Simulation summary

r2SCAN+U shifted to the HSE06 gap gives α-Mn2GeO4 a na(589 nm) of 1.87, an index of refraction along b at a wavelength of 589 nm of 1.90 and a refractive index n in the crystallographic c direction at λ = 589 nm of 1.94. In experiments on Mn2GeO4 (high-pressure form, orthorhombic, Pbam), the refractive index is 2.04 (mean index).

r2SCAN+rVV10 shifted to the HSE06 gap predicts that Ca4GeBr4 (space group C2/m) has an index of refraction at 18° to the a-axis for a wavelength of 589 nm of 2.72, an index of refraction along b at a wavelength of 589 nm of 2.79 and a principal index of refraction at λ = 589 nm with vibration direction 48° from c of 2.82.

r2SCAN shifted to the HSE06 gap predicts that SrYbH2Cl2 (space group P4mm) has an ordinary refractive index at 589 nm of 1.99 and a refractive index n in the crystallographic c direction at λ = 589 nm of 1.96.

r2SCAN shifted to the HSE06 gap predicts that BaCaB2O5 (space group P21/c) has an index of refraction at 3° to the a-axis for a wavelength of 589 nm of 1.66, an index of refraction along b at a wavelength of 589 nm of 1.69 and a n (λ = 589 nm, E nearly ⊥ ab) of 1.70.

r2SCAN shifted to the HSE06 gap gives HgGaAlS4 (space group I-4) an ordinary refractive index at 589 nm of 2.50 and a refractive index n in the crystallographic c direction at λ = 589 nm of 2.43.

r2SCAN+rVV10 shifted to the HSE06 gap gives BiN2F5 (space group Immm) a na(589 nm) of 1.45, an index of refraction along b at a wavelength of 589 nm of 1.61 and a refractive index n in the crystallographic c direction at λ = 589 nm of 1.55.

r2SCAN shifted to the HSE06 gap gives RbKRhF6 (space group P3m1) an ordinary refractive index at 589 nm of 1.70 and a refractive index n in the crystallographic c direction at λ = 589 nm of 1.62.

r2SCAN+rVV10 shifted to the HSE06 gap gives K2MgNp2Se6 (space group C2/m) a RI (λ = 589 nm, ⊥ ab plane) of 2.23, an index of refraction along b at a wavelength of 589 nm of 2.54 and a na(589 nm) of 2.54.

r2SCAN+rVV10 shifted to the HSE06 gap gives HgPdBr6 (space group C2/m) an index of refraction along b at a wavelength of 589 nm of 2.27, an index of refraction at 44° to the a-axis for a wavelength of 589 nm of 2.51 and a principal index of refraction at λ = 589 nm with vibration direction 24° from c of 4.34.

r2SCAN shifted to the HSE06 gap + spin-orbit coupling predicts that BiInSeS2 (space group P21/m) has an index of refraction at 4° to the a-axis for a wavelength of 589 nm of 3.50, an index of refraction along b at a wavelength of 589 nm of 4.15 and a n (λ = 589 nm, E nearly ⊥ ab) of 4.04.

r2SCAN+U shifted to the HSE06 gap predicts that Sr3Fe2IrO9 (space group C2/m) has an index of refraction at 10° to the a-axis for a wavelength of 589 nm of 2.14, a principal index of refraction at λ = 589 nm with vibration direction 28° from c of 2.12 and an index of refraction along b at a wavelength of 589 nm of 3.07.

r2SCAN shifted to the HSE06 gap gives Cu2ZnSiSeS3 (space group Cm) an index of refraction along b at a wavelength of 589 nm of 2.69, an index of refraction at 15° to the a-axis for a wavelength of 589 nm of 2.72 and a principal index of refraction at λ = 589 nm with vibration direction 50° from c of 2.79.

r2SCAN shifted to the HSE06 gap gives Na4MgSi2Se6 (space group C2) a n(589 nm) nearly ⊥ bc of 2.25, a principal index of refraction at λ = 589 nm with vibration direction 8° from c of 2.35 and an index of refraction along b at a wavelength of 589 nm of 2.40.

r2SCAN+U shifted to the HSE06 gap gives ZnMn11O16 (space group C222) a na(589 nm) of 2.38, an index of refraction along b at a wavelength of 589 nm of 2.03 and a refractive index n in the crystallographic c direction at λ = 589 nm of 2.34.

r2SCAN+rVV10 shifted to the HSE06 gap gives C7H11N3O4 (space group P21) an index of refraction at 30° to the a-axis for a wavelength of 589 nm of 1.54, a principal index of refraction at λ = 589 nm with vibration direction 32° from c of 1.65 and an index of refraction along b at a wavelength of 589 nm of 1.73.

r2SCAN shifted to the HSE06 gap gives SrIr2O6 (space group P-31m) an ordinary refractive index at 589 nm of 2.90 and a refractive index n in the crystallographic c direction at λ = 589 nm of 1.85.

r2SCAN shifted to the HSE06 gap gives PrZn3As3 (space group P63/mmc) an ordinary refractive index at 589 nm of 4.58 and a refractive index n in the crystallographic c direction at λ = 589 nm of 5.00.

r2SCAN+U+rVV10 shifted to the HSE06 gap gives Rb2MoI2Br4 (space group C2/m) a refractive index n at 589 nm for polarisation normal to (100) of 2.20, a refractive index n in the crystallographic c direction at λ = 589 nm of 2.55 and an index of refraction along b at a wavelength of 589 nm of 2.76.

r2SCAN+rVV10 shifted to the HSE06 gap predicts that CsTiSeS2 (space group P-1) has an index of refraction at 28° to the b-axis for a wavelength of 589 nm of 2.44, a principal index of refraction at λ = 589 nm with vibration direction 53° from c of 2.73 and an index of refraction at 25° to the a-axis for a wavelength of 589 nm of 3.71.

r2SCAN+rVV10 shifted to the HSE06 gap predicts that RbCu2SbBr6 (space group R-3) has an ordinary refractive index at 589 nm of 2.23 and a refractive index n in the crystallographic c direction at λ = 589 nm of 1.99.

r2SCAN+rVV10 shifted to the HSE06 gap predicts that W3MoTe4Se4 (space group P-6m2) has an ordinary refractive index at 589 nm of 4.66 and a refractive index n in the crystallographic c direction at λ = 589 nm of 3.69.

r2SCAN shifted to the HSE06 gap predicts that FrAm(SO4)2 (space group P-1) has an index of refraction at 25° to the b-axis for a wavelength of 589 nm of 1.57, an index of refraction at 53° to the a-axis for a wavelength of 589 nm of 1.58 and a principal index of refraction at λ = 589 nm with vibration direction 20° from c of 1.58.

r2SCAN shifted to the HSE06 gap gives LiCuPaS3 (space group P21/m) an index of refraction along b at a wavelength of 589 nm of 2.45, an index of refraction at 31° to the a-axis for a wavelength of 589 nm of 2.97 and a principal index of refraction at λ = 589 nm with vibration direction 18° from c of 3.48.

r2SCAN shifted to the HSE06 gap gives ZnCrO4 (space group Cmcm) a na(589 nm) of 2.38, an index of refraction along b at a wavelength of 589 nm of 2.35 and a refractive index n in the crystallographic c direction at λ = 589 nm of 2.32.